Simulation summary

BeVO2(AsO4) (P1) / r2SCAN meta-GGA / average volume per atom 13.1 Å³ per atom